formula  system  method  remark  kinetic energy of the atoms that stay (at the run's end, after 281 fs) [eV]  gain in potential energy (at the run's end, after 281 fs) [eV]  energy carried off by the damping that stands for the surrounding solid (at the run's end, after 281 fs) [eV]
W(100) without adsorbates  one impact of a neutral 25 eV He atom, at normal incidence, lateral offsets 1.86 Å and 1.91 Å from two W atoms at the top, surface at 0 K  r2SCAN molecular dynamics  one trajectory, not a mean  7.29  14.72  3.20